Simulation summary

Compound  Symmetry  Case  Method  Electron affinity [eV]
monoclinic Mo<sub>2</sub>SSe<sub>2</sub>Te  C2/m, No. 12  two-dimensional crystal, thickness of 2 layers  LDA  4.83